First-principles data

LDA gives the (10-10) surface plane of SrTe (strontium telluride) in P63/mmc (15.9 Å slab) an ionization potential (IP) of 5.35 eV.